Calculated properties

Crystal, Space group, Case, Functional, Remark, Conduction band minimum below the vacuum level [eV], expt.
zinc-blende magnesium selenide, -, "(110) slab, 10.5 Å thin film", PBE+D3(BJ)+SOC, -, 3.43, -
ordered VCl1.5Br1.5, -, 2D form, HSE06, "doubtful: the cells may differ in a second way, such as a distortion that only some of them made, so their differences needn't come from the stated change", 5.86, -
ordered Mg0.5Zn0.5O, "R-3m, rhombohedral", "(10-10) slab, 4.4 Å thin film", PBE+D3, -, 3.27, -
LaAgO2, "R-3m, rhombohedral", "(11-20) slab, 3.8 Å thin film", PBE, -, 2.00, -
aluminium selenide, "Cc, monoclinic", "(010) slab, 10.0 Å thin film", LDA, -, 4.44, -
ordered Cd0.75Hg0.25Te, "Cm, monoclinic", "(010) slab, 6.9 Å thin film", PBEsol, -, 3.78, -
orthorhombic Bi2Se3, Pnma, "(001) surface, 22.9 Å film", PBE+D4, -, 4.38, -
tetragonal silicon disulfide, -, "(110) slab, 6.0 Å thin film", PBEsol, -, 4.52, -
antimony(III) phosphate, "P21/m, monoclinic", "2D form, 1 ML", PBE+D3(BJ), -, 2.32, -
Pb3S2Se, P-3m1, "(10-10) surface, 7.3 Å film", HSE03, -, 4.03, -
Zn2CdHg3Te6, "Cm, monoclinic", "(010) slab, 20.1 Å thin film", LDA, -, 4.26, -
wurtzite InSb, P63mc, "(11-20) surface, 4.7 Å film", PBE, -, 3.59, "InSb (cubic, F-43m): electron affinity = 4.59 eV"